Simulation summary

compound & space group & system & method & remark & result \\
\hline
Br6K2ScTl & No. 146 & neutral missing K atom (V_K) (site 2 of 2), 30-atom supercell & r2SCAN & - & average nearest-neighbor outward relaxation at the defect site 0.144 angstrom; max. displacement of host atoms 1.616 angstrom \\
Nb2Sn3 & No. 64 & - & PET-MAD-S 1.6 (machine-learned potential) & - & formation energy -0.14 eV/atom \\
Sc7BCl12 & R-3 & Ti substituting for Sc (next to 6 Cl), 1 in 14 & r2SCAN & - & cell parameter a 13.12 angstrom; c-axis lattice parameter 8.859 angstrom; mean distance between the dopant and its 6 nearest neighbours 2.542 angstrom; lattice volume change on a per-atom basis 0.329 % \\
OZr2 & No. 58 & - & r2SCAN+rVV10 & - & cell volume per atom 15.8 A^3/atom \\
GaIn2N5Sc2(100) surface & No. 12 & 18.4 Å thick film & r2SCAN+SOC & - & surface energy 2.77 J/m^2 \\
V2MnBr6 & C2/m & - & PET-OMat-S (machine-learned potential) & not the ground state; doubtful: it includes the strain energy of another functional's geometry & formation energy -0.97 eV/atom \\
Br6Cs2NaTi(110) surface & No. 225 & 7.7 Å thick film & r2SCAN & - & maximum spin magnetic moment on a single atom 0.902 μ_B \\
TaNbMoAl9 & Fmm2 & neutral Al vacancy (next to 8 Al, 2 Mo and 2 Ta), 36-atom cell, from the pure elements & PET-OMat-S (machine-learned potential) & - & formation energy 1.62 eV \\
AsIPb2 & No. 160 & neutral As self-interstitial (As_i), pure-element reservoirs, 28-atom supercell & PBEsol & - & formation energy 1.16 eV \\
Cl6Rb2Ta(111) surface & No. 225 & 23.0 Å thick film & r2SCAN & - & D(E) averaged from about 0.2 eV below to about 0.2 eV above EF 1.123 states/eV per atom \\
AsTi2 & No. 62 & Sn-on-As substitution (Sn_As), 1/8 substitution & optB88-vdW & doubtful: it includes the strain energy of another functional's geometry & energy of substitution 2.08 eV \\
Li2CuTaTe4 & P-42m & - & PBEsol & doubtful & cell volume per atom 30.8 A^3/atom \\